AlB$_2$ (aluminum diboride) [P6/mmm], Au at the Al position, 6.25% Au doping | r²SCAN | density of states N(E) averaged over approximately E$_F$ ± 0.4 eV: 0.133 states/eV per atom
AuSbS$_2$ [P$\bar{1}$], neutral Sb-on-S antisite (2-fold site), 32-atom simulation cell, with respect to the elemental phases | PET-OMAD-S (machine-learned potential) | formation energy: 1.34 eV
monoclinic tungsten trioxide [P2$_1$/c], Y at the W position (site 2 of 2), 1 out of 8 | GGA-PBEsol | substitution energy E$_{sub}$: 3.71 eV
(001) SrCuSn$_2$ surface [Cmcm], 6.8 Å thick layer | HSEsol (remark: doubtful: it includes the strain energy of another functional's geometry) | surface energy: 0.87 J m⁻²
CsCu$_4$S$_3$ [P4/mmm], Mn at the Cu position, 1 out of 16 | SOGGA (remark: doubtful: it includes the strain energy of another functional's geometry) | substitution energy E$_{sub}$: -0.52 eV
TiW$_2$MoAl$_{12}$ [Pmm2] | r²SCAN | unit cell dimension a: 3.764 Å | unit-cell edge length b: 8.327 Å | unit-cell edge length c: 7.664 Å
PdSn2 [Fm-3m], neutral Sn vacancy, 24-atom cell | r²SCAN | density of states N(E) averaged over approximately E$_F$ ± 0.4 eV: 0.395 states/eV per atom
SrAg4Ge2 [P2/m], neutral Ag interstitial, 28-atom cell | GGA-PBEsol | density of states N(E) averaged over approximately E$_F$ ± 0.4 eV: 0.319 states/eV per atom
(001) CoNi$_2$ surface [Immm], 7.3 Å thick layer | HISS | computed bandgap energy: 0.00 eV
(100) Au$_6$Sn$_3$Bi surface [Cmc2$_1$], 9.3 Å thick layer | HISS | computed bandgap energy: 0.00 eV
TaRhCu$_2$Ni$_2$ [Imm2] | r2SCAN+rVV10 | volume: 12.1 Å³ per atom
Pt3Ru3MoTa [No. 187], Ni_Ru center, 1 in every 9 substituted | r2SCAN+rVV10 | density of states N(E) averaged over approximately E$_F$ ± 0.4 eV: 0.602 states/eV per atom
Ta$_2$RuPt [C2/m] | PET-OMat-S (machine-learned potential) | heat of formation: -0.45 eV per atom
URuSb [P$\bar{6}$2m] | MS1 | density of states N(E) averaged over approximately E$_F$ ± 0.4 eV: 1.290 states/eV per atom | spin polarization around the Fermi energy: 70.21 % | highest spin magnetic moment among all atomic sites: 2.083 μB
ScPtGaAl [Cmc2$_1$] | r2SCAN+SOC | volume: 17.0 Å³ per atom
(010) ordered MoSi$_{0.5}$Ge$_{1.5}$ surface [Cm], 8.2 Å thick layer | GGA-PBEsol | density of states N(E) averaged over approximately E$_F$ ± 0.2 eV: 0.679 states/eV per atom
Ni$_3$V$_2$O$_8$ (nickel orthovanadate) [Cmce], F at the O position (site 2 of 3), 1 out of 16 | r²SCAN (remark: doubtful) | M$_{tot}$ per cell: 11 μB | highest spin magnetic moment among all atomic sites: 1.641 μB
In$_2$GaAl$_3$As$_6$ [P31m], neutral In-on-Al antisite, 36-atom simulation cell, with respect to the elemental phases | GGA-PBEsol | formation energy: 0.48 eV
V3C [Cmcm], Cr substituting for V (15-fold site), 1 in 18 | GGA-PBEsol | density of states N(E) averaged over approximately E$_F$ ± 0.4 eV: 0.582 states/eV per atom
Mn$_2$FeSi [I4/mmm], As at the Si position, 1 out of 8 | SOGGA (remark: doubtful: it includes the strain energy of another functional's geometry) | substitution energy E$_{sub}$: 1.06 eV
Hg$_5$S$_2$Se$_2$Te [I$\bar{4}$m2] | GGA-PBEsol | lowest zone-center optical phonon frequency (negative if imaginary): 12.15 cm^-1
Ga$_5$NPAs$_3$ [Imm2], S at the N position, 1 out of 5 | HSE (remark: doubtful: it includes the strain energy of another functional's geometry) | substitution energy E$_{sub}$: -2.24 eV
RuRh$_2$Al$_3$ [P4/mmm], neutral Rh-on-Ru antisite, 24-atom simulation cell, with respect to the elemental phases | DFT-LDA (remark: doubtful: it includes the strain energy of another functional's geometry) | formation energy: -1.02 eV
(101) α-iron disilicide surface, 11.9 Å thick layer | SG4 (remark: doubtful: it includes the strain energy of another functional's geometry) | surface energy: 1.97 J m⁻²
ScMnAl [Imma], neutral Sc-on-Mn antisite, 36-atom cell | GGA-PBEsol (remark: doubtful) | density of states N(E) averaged over approximately E$_F$ ± 0.4 eV: 0.975 states/eV per atom | spin polarization around the Fermi energy: -0.49 % | M$_{tot}$ per cell: 2.631 μB | highest spin magnetic moment among all atomic sites: 2.218 μB
Zr5TiZn6 [Cmmm], (010) surface, 20.7 Å film | r2SCAN+rVV10 | WF: 4.03 eV
NaPSe$_3$ [P$\bar{1}$], neutral Se vacancy (site 1 of 3), supercell of 30 atoms | HSE | computed widest gap in the density of states around E$_F$: 1.926 eV | computed E$_{LUMO}$ − E$_{HOMO}$: 1.926 eV
Zn$_3$CdSn$_4$As$_6$Sb$_2$ [P1] | r²SCAN | heat of formation: -0.19 eV per atom
(110) Zr$_4$Zn$_3$Al surface [P4/mmm], 10.8 Å thick layer | r²SCAN | mean nearest-neighbour (NN) spacing: 2.861 Å | slab thickness d between the centres of the outermost atoms: 8.956 Å | smallest interatomic separation: 2.812 Å
(100) Pd$_{13}$Sn$_2$ surface [P$\bar{1}$], 9.0 Å thick layer | mBEEF | density of states N(E) averaged over approximately E$_F$ ± 0.2 eV: 1.003 states/eV per atom
Cd$_3$O$_2$S [Cc] | GGA-PBEsol | volume: 18.5 Å³ per atom
Ba5AuAg4 [P4/mmm], (110) surface, 8.5 Å film | r2SCAN+rVV10 | density of states N(E) averaged over approximately E$_F$ ± 0.2 eV: 0.942 states/eV per atom